Simulation summary

| crystal | symmetry | system | method | remark | result |
|---|---|---|---|---|---|
| initially clean InP(110) with 0.7 adsorbed HF molecules per nm² | - | removal of one surface atom as InF(g), 1.47 nm^2 surface supercell | HSE06//r2SCAN+rVV10 | not checked against measurements; an upper bound | ΔE_removal at the most favorable site found, with any ligands drawn from the surface 2.47 eV |
| isolated Ti atom on suspended defect-free single-layer 2H-MoS2, strained 4% biaxially in tension | - | in its adsorbed configuration | r2SCAN+rVV10 | - | Bader charge on the Ti atom 1.32 e; r_min(Ti–S) 2.42 angstrom; r_min(Ti–Mo) 2.92 angstrom |
| amorphous In-Ga-Zn oxide (In:Ga:Zn = 4:2:3) | - | O atom (bonded to 2 In and 2 Zn at 2.03 to 2.20 Å), defect-free, quenched sample 5 | DFT (r2SCAN) | such values missed their lab check; a learned potential made the glass | C_Q (e²qQ/h) of ¹⁷O -1.82 MHz; η (EFG) 0.49 |
| CH2CHCH2 adsorbed on the Ir(111) surface precovered with 3.7 × 10^14 CH3C/cm² | - | cell cross-section 1.61 nm^2 | RPBE//rev-vdW-DF2 | the same calculation in rev-vdW-DF2 missed its lab check on clean surfaces; the clean surface's cell may differ in width | adsorption energy difference from the bare surface (positive if weaker) 0.45 eV |
| amorphous Al2O3 with 7.2 F atoms/nm² | - | O atom (bonded to H and C; donating an H bond to F) of intact adsorbed acetic acid, surface coverage 0.90 nm⁻² | r2SCAN+rVV10 | one small patch, and a learned potential made the glass; the surface is metastable, as it has a lower form | length of the O–H bond 0.99 angstrom; length of the O–C bond 1.29 angstrom; donated H-bond length (H···F) 1.73 angstrom; Δz above the uppermost heavy atom of the adsorbate-free surface 1.0 angstrom |
| adsorbate-free Mo(110) | - | C atom (in CH3N; bonded to 3 H and N) of the adsorbed product of the step NMe2* → NMe* + CH3* (earlier: NMe2 is adsorbed alone), surface coverage 0.89 nm⁻² | r2SCAN ΔSCF on r2SCAN+rVV10 geometries | not checked against measurements; the product may have lower forms | core-level C 1s binding-energy shift (relative to C bonded to 3 H and N in gaseous HNMe2, after adding the adsorbate-free surface's work function) -1.50 eV; initial-state part of the C 1s shift (relative to C bonded to 3 H and N in gaseous HNMe2, after adding the adsorbate-free surface's work function) 1.19 eV; final-state (screening) part of the C 1s shift (relative to C bonded to 3 H and N in gaseous HNMe2, after adding the adsorbate-free surface's work function) -2.69 eV |
| NiAl | Pm-3m | free-standing 1.07 nm thick (111) film, 13 atomic layers, both faces Al-terminated, with 7.1 H atoms/nm² adsorbed in an ordered layer on the top face, 300 K, current along [1-21] | PBEsol on rescaled r2SCAN geometries | not checked against measurements | ballistic conductance per unit width G/W 10.4 G₀/nm; G_ballistic/A 0.753 ×10¹⁵ S/m²; ballistic conductance per unit area normalised by its bulk value 0.717; fraction of bulk conductivity at the same constant scattering time 0.541; ballistic conductance ratio G/G_clean (same crystallographic direction) 1.10 |
| Mo(110)/VSi2(0001) (bcc/C40) heterostructure | - | layers listed bottom to top, 10:4 commensurate supercell, up to 0.8% strain, close-packed directions misaligned by 4° between successive crystals | DFT (r2SCAN) | an idealized interface | interlayer distance, lower Mo to upper VSi2 2.22 angstrom; interfacial Mo-Si bond length (shortest), lower Mo and upper VSi2 2.54 angstrom; interfacial Mo-V bond length (shortest), lower Mo and upper VSi2 2.59 angstrom |
| amorphous HfO2 film surface with an areal OH density of 6.7/nm² | - | full inhibitor layer of 1,3-dimethylimidazol-2-ylidene (bound by IMe + H* → C5H9N2*), lateral cell area 1.19 nm², 0.8 molecules per square nanometre | r2SCAN+rVV10 | one more molecule would fit; one patch of a glass that a learned potential made | average total Bader charge of the largest chemisorbed fragment of a molecule 0.87 e; difference in cell dipole moment, inhibited minus uninhibited surface (positive if its positive end points outward) 0.61 e Å |
| In-Ga-Zn oxide (amorphous, 1:1:4 metal atomic ratio) | - | O atom (bonded to 4 Zn; 3.90 Å from the defect) at interstitial H (charge +1; as a hydroxyl; nearest metals Zn at 2.3 Å, Zn at 2.4 Å, Zn at 2.5 Å, Zn at 2.6 Å and In at 2.7 Å) | HSE06 on r2SCAN geometries | such values missed their lab check; a learned potential made the glass | C_Q (e²qQ/h) of ¹⁷O 1.22 MHz |
| Ni 6-atom cluster on α-cristobalite SiO2(101) with 4.9 F per square nanometre | - | most stable cluster geometry obtained, surface reaction not included | DFT-PBEsol | the same calculation in r2SCAN+rVV10 missed its lab check; an atom lies within the surface; includes the cost of raising sunken adatoms to the surface; rests on an intact structure that is metastable against reacting with the surface | cluster binding energy per atom vs. separated adatoms on the surface (positive = bound) 1.44 eV |
| glassy HfOF2 | - | reaction HfCl4* → Hf vacancy + HfCl4(g) at a top Hf atom (originally bonded to 6 F), 1.39 nm^2 surface supercell | RPBE//r2SCAN+rVV10 | not checked against measurements; a state may be metastable; one site of one small amorphous model | energy required for desorption of the etch product -0.55 eV |
| β-Ga2O3 | - | N_O defect, charge -1, on the O site with 4 Ga at 1.87 to 2.07 Å, atom: Ga with 1 N at 1.85 Å and 3 O at 1.87 Å, 1.8 Å from the defect | HSE06 ΔSCF on r2SCAN geometries | such values missed their lab check, which had only other elements | Ga 2p core-level shift relative to the same site in the perfect crystal -0.93 eV; Ga 2p binding energy minus its site-averaged value in the defect-free lattice -0.89 eV |
| melt-quenched amorphous InGaZnO4 (quench rate 3 K/ps) | - | Ga atom (bonded to 4 O; 3.52 Å from the defect) at an O vacancy holding two H (charge +2; as one H on metal and a hydroxyl; the missing O was bonded to 2 In and 1 Zn; nearest metals In at 2.1 Å, Zn at 2.1 Å, In at 2.2 Å, Ga at 2.9 Å and Zn at 3.4 Å) | DFT (r2SCAN) | such values missed their lab check; a learned potential made the glass | NQCC C_Q for Ga-71 19.1 MHz; η (EFG) 0.23 |
| the aqueous cleavage of the Si-O bond of Si(OSiH3)3-OH (a cluster model of SiO2) by HF with acetic acid | - | 3 further explicit waters, etchant at 1 mol/L, its parts already together, associative path | PBE0-D3(BJ)/SMD//B3LYP-D4 | this method missed its lab check | Gibbs energy change ΔG for forming the prereaction complex from the separated reactants at 25 °C 22.5 kJ/mol; ΔG_TS1 referenced to the separate reactants (Si–F bond making and H transfer, T = 25 °C) 57.1 kJ/mol; Gibbs free energy at 25 °C of adduct intermediate Int1 referenced to the infinitely separated reactants 43.6 kJ/mol; relative free energy at 25 °C of the adduct formed as the second intermediate, with the sum of the isolated reactants set to zero 32.8 kJ/mol; G(TS3, Si-O breaking) − ΣG(isolated reactants) at 25 °C 40.3 kJ/mol; Gibbs free energy of the product complex relative to the separated reactants at 25 °C 11.4 kJ/mol |
| O-deficient, Yb-doped monoclinic HfO2 (P21/c), 6.25% of cation sites holding Yb and 1.56% of O sites empty for charge neutrality | - | relaxed lattice parameters and positions (zero stress), one Hf30Yb2O63 SQS, no configurational averaging | r2SCAN+rVV10 | - | mean BEC of Yb 3.81 e; mean BEC of Hf 5.10 e; mean BEC of O -2.55 e |
| amorphous In-Ga-O with In:Ga = 3:1 | - | O atom (bonded to 4 In at 2.03 to 2.50 Å), quenched sample no. 3, free of defects | DFT (r2SCAN) | such values missed their lab check; a learned potential made the glass | C_Q (e²qQ/h) of ¹⁷O 3.44 MHz; η (EFG) 0.28 |
| dissociative electron capture by gaseous RuO2H2 to give RuO2H⁻ and atomic hydrogen | - | - | ωB97M-V//ωB97X-D3(BJ) | not checked against measurements | thermochemical reaction threshold ΔE(0 K) -0.03 eV |
| Si | - | Nb_i defect, charge +2, spin 3/2, about Td symmetry, nucleus: Si with 4 Si at 2.34 to 2.36 Å, 4.83 Å from the atom with the most spin, mean of 4 alike | hybrid DFT (HSE06) | sensitive to the k-mesh; rough, as it's sensitive to the k-mesh; the isotropic part lacks core polarization | ²⁹Si HFC A_xx (principal value of smallest magnitude) -7.67 MHz; ²⁹Si hyperfine parameter A_2 (principal values ordered by magnitude) -7.67 MHz; silicon-29 hyperfine interaction along the principal axis of strongest coupling -12.0 MHz |
| gas-phase dissociative attachment (e + PH(NH2) → NH2⁻ + PH) | - | - | CCSD(T)//ωB97X-D3(BJ) | not checked against measurements; a structure keeps a stray imaginary mode | thermochemical reaction threshold ΔE(0 K) 2.50 eV |
| gas-phase reaction SnCl4 + HI → SnCl3I + HCl | - | - | transition-state theory with Eckart tunneling on ωB97M-V//ωB97X-D3(BJ) | this method missed its lab check on rates | log10 of the high-pressure-limit rate constant (cm³ molecule⁻¹ s⁻¹) at 100 °C -24.4; log10 of the high-pressure-limit rate constant (cm³ molecule⁻¹ s⁻¹) at 200 °C -21.9; log10 of the high-pressure-limit rate constant (cm³ molecule⁻¹ s⁻¹) at 300 °C -20.3; log10 of the high-pressure-limit rate constant (cm³ molecule⁻¹ s⁻¹) at 400 °C -19.1 |
| an isolated pair of neutral Kr and Xe atoms | - | lowest electronic state found, positive if the Xe end is positive | scalar-relativistic r2SCAN | - | μ(R = 2.2 Å) -1.09 D; μ(R = 2.4 Å) -0.74 D; μ(R = 2.6 Å) -0.49 D; μ(R = 2.8 Å) -0.32 D; μ(R = 3 Å) -0.21 D; μ(R = 3.25 Å) -0.12 D |
| gas-phase dissociative ionization e⁻ + Si(CH2Ph)F3 → Si(CH2Ph)F2 + F⁺ + 2 e⁻ | - | - | PBE0-D3(BJ)//ωB97X-D3(BJ) | not checked against measurements | thermochemical reaction threshold ΔE(0 K) 24.16 eV |
| the reaction Mo(OH)* + H* → Mo* + H2O* on Si-terminated tetragonal MoSi2(112) | - | - | optB88-vdW//rev-vdW-DF2 | this method puts whole depositions too far uphill | energy of reaction with all species adsorbed separately 1.68 eV |